Calculated properties

CsCrTe2 (space group R3m), under 2 GPa pressure by MGGAC -> net spin moment 0.75 μ_B/atom
HfFe2Al (space group Fm-3m), -2% uniaxial strain along [110] by r²SCAN -> net spin moment 0.24 μ_B/atom
TiFe2AlO6 (space group P4/mmm) by PBEsol (remark: doubtful) -> net spin moment 0.40 μ_B/atom
Sc4WMn5 (space group P4/mmm), FM state by r²SCAN -> net spin moment 1.38 μ_B/atom
defect chalcopyrite CoGa2S4, ↑↑↓ spin order by PBEsol+U -> net spin moment 0.14 μ_B/atom
SrCrFeP2 (space group I-4m2) by TPSS -> net spin moment 0.60 μ_B/atom
PbCoF4 (space group C2/m) by PBEsol+SOC -> net spin moment 0.50 μ_B/atom
Fe3Pt2Ni (space group P3m1) by OFR2 -> net spin moment 1.62 μ_B/atom
β-MnB by optPBE-vdW -> net spin moment 0.87 μ_B/atom [measured: saturation moment per atom 0.96 μB (0 K)]
Ir2CoAl4 (space group P4/mmm), in the Cu2CoAl4 lattice by r2SCAN+rVV10 -> net spin moment 0.07 μ_B/atom
PbMoF6 (space group P312), -3% uniaxial strain along [0001] by LDA -> net spin moment 0.25 μ_B/atom
Pd3Pt2Ni3 (space group R3m), at 4 GPa by PBEsol -> net spin moment 0.45 μ_B/atom
ZrTa2Fe3 (space group P4/mmm) by WC -> net spin moment 0.33 μ_B/atom
Mg6MnAs2 (space group P-62m), P-62m order with 42% unlike pairs by HSE06 (remark: not the ground state) -> net spin moment 0.45 μ_B/atom
TiTaFeCo (space group F-43m), -2% biaxial strain in the (001) plane by mBEEF -> net spin moment 0.47 μ_B/atom
BaScTi2O6 (space group P4/mmm) by PBEsol -> net spin moment 0.02 μ_B/atom
Cs2IrF6 (space group Fm-3m) by mBEEF -> net spin moment 0.11 μ_B/atom
NbCr2Se5S (space group Cm), +1% uniaxial strain parallel to [010] by TM -> net spin moment 0.57 μ_B/atom
MnFe3Pb4 (space group R3) by TM -> net spin moment 1.31 μ_B/atom
Fe2PdPt6 (space group C2/m) by r²SCAN -> net spin moment 0.99 μ_B/atom
HfMnIr2 (space group Fm-3m) by PBEsol+SOC -> net spin moment 1.21 μ_B/atom
NiO (space group Fm-3m) by LDA (remark: not the ground state) -> net spin moment 0.00 μ_B/atom
MnGa2PO8 (space group Cmmm) by optB86b-vdW+U -> net spin moment 0.22 μ_B/atom
Sr3FeRuO8 (space group R3m) by r²SCAN (remark: doubtful) -> net spin moment 0.15 μ_B/atom